Simulation summary

Formula	Case	Functional	Remark	log10 of the first-order pre-exponential factor for reaction of the adsorbed species in s⁻¹ at 250 °C	log10 k_fwd (k_fwd in s⁻¹, adsorbed reactant) at 250 °C
amorphous SiO2 surface bearing 4.1 OH groups per nm²	reaction Ru(tmm)(CO)3 → Ru(tmm)(CO)2* + CO (Ru(tmm)(CO)3 = tricarbonyl(trimethylenemethane)ruthenium) at a full inhibitor layer of 1,2,4-triazole (bound by triazole + OH* → C2H2N3* + H2O; 3.4 per nm²), less one molecule per cell,, 1.45 nm² cell, gas at 10 Pa	transition-state theory on r2SCAN+rVV10	not checked against measurements; one patch of a glass that a learned potential made; the slab has a lower form; with estimated vibrations	11.9	-6.9